DFT results

PBEsol gives tetragonal AuCuRb2C4 [P4/mmm, No. 123] (3 + 3 superlattice) a formation energy from the elements of 0.3 eV per atom.
PBEsol predicts that tetragonal LiBS2 [I-42d, No. 122] has a hole effective mass (harmonic mean over directions) of 0.476 m0, a Hill-averaged shear modulus GH of 37.48 GPa, an E_VRH of 96.04 GPa, an elastic stiffness c11 of 138.6 GPa, an elastic stiffness c12 of 33.10 GPa and an elastic stiffness c13 of 60.03 GPa.
PET-OMat-S (machine-learned potential) gives Ti4CrWGa4 [P4/m] a formation energy from the elements of -0.3 eV per atom.
LDA gives a 2D sheet of SnAt2 (two layers, turned 180°, At over Sn) a valence band maximum below the vacuum level of 5.5 eV.